PdSn (space group P213)
functional: DFT (r2SCAN)
magnetic moment: 0.00 μB/atom

Os₂Ru₄Th₃P₆ (space group I4/mmm)
functional: DFT (r2SCAN)
formation energy: -0.99 eV per atom

Mn3Se4 (space group P-1)
functional: DFT (r2SCAN)
D_calc: 5.38 g/cm^3
cohesive energy of the solid: 3.63 eV per atom
DOS at the Fermi level: 0.111 per eV per atom

U₂BC (space group P2₁/m), spin-unpolarized
functional: DFT (r2SCAN)
mean atomic volume: 13.9 Å3/atom

MnRb₂Cl₅ (space group Cmcm), double counting: following, kelvin: 600
functional: PBEsol+DMFT at 600 K, paramagnetic
paramagnetic DFT+DMFT gap: 1.4 eV
largest long-lived local moment along one axis in paramagnetic DMFT: 4.0 Bohr magnetons
largest unscreened (instantaneous) local moment along one axis within DMFT: 4.11 Bohr magnetons

ordered AlAs₀.₂₅P₀.₇₅ (space group I-42m)
functional: HSEsol
magnetic moment: 0.00 μB/atom

gamma-FeLiO₂
functional: DFT (r2SCAN)
mean atomic volume: 8.9 Å3/atom

AlCsI₄ (space group I-4)
functional: DD-r2SCANH with spin-orbit coupling
difference between the lowest direct and fundamental band gaps (E_dir − Eg) in DD-r2SCANH: 0.08 eV

Mn₂Mg₅O₈ (space group Immm)
functional: r2SCAN+U
D_calc: 3.95 g/cm^3
ΔE vs. competing phases: 26 meV atom⁻¹

SnThF₆ (space group P3), compare: mixture
functional: DFT (PBEsol)
PBEsol equilibrium volume: 16.59 Å3/atom
E_f (PBEsol): -3.390 eV per atom

FeTlSbI₆ (space group P-1)
functional: r2SCAN+rVV10
remark: the magnetic order is undecided
largest atomic magnetic moment: 3.54 Bohr magnetons
magnetization: 0.13 T

MoNb₂TiC₄ (space group P3m1)
functional: DFT (r2SCAN)
bulk modulus B: 311 GPa

K₂CsSb (space group Fm-3m)
functional: hybrid DFT (HSE06)
theoretical band gap Eg: 1.56 eV
experiment: band gap 1.0 eV (cubic, AlCu2Mn type, p-type)

Co₂FeMnAs₂ (space group P2₁/m)
functional: DFT (PBE)
formation energy: -0.19 eV per atom

RhO(OH) (space group Pmn21)
functional: optB86b-vdW
mean atomic volume: 8.3 Å3/atom

Cs2RbScAs2O6 (space group P-3m1)
functional: DFT (r2SCAN)
magnetic moment: 0.00 μB/atom